Computed values

When Al3PdHf3Si2 (P-62m) is calculated with r²SCAN, the volume-specific absorption cross-section σ_abs/V of a small sphere in H₂O (400–700 nm) is 12 μm²/μm³ and the volume-specific absorption cross-section σ_abs/V of a small sphere in H₂O (700–1350 nm) is 4.6 μm²/μm³.

We ran r²SCAN on CaAu3 (P63/mmc) and found that its volume-specific absorption cross-section σ_abs/V of a small sphere in H₂O (400–700 nm) is 32 μm²/μm³ and its volume-specific absorption cross-section σ_abs/V of a small sphere in H₂O (700–1350 nm) is 3.2 μm²/μm³.